Compound, Symmetry, Theory, States at the Fermi level [per eV per atom]
rhombohedral Sc2Zr, "R32, no. 155", r²SCAN, 1.12